A (111) slab of Ta2NbB2 (tantalum niobium boride) (P4/mbm, no. 127) was studied in r2SCAN meta-GGA, where its work function equals 4.5 eV.
Within DFT (PBEsol), a (11-20) slab of HfTe (hafnium telluride) (P-6m2, no. 187) is found to have a work function of 3.6 eV.